ottemannite Sn₂S₃ / r²SCAN+rVV10 / S release energy relative to solid S 0.53 eV per S atom / mass fraction released as S in the first step 9.6 %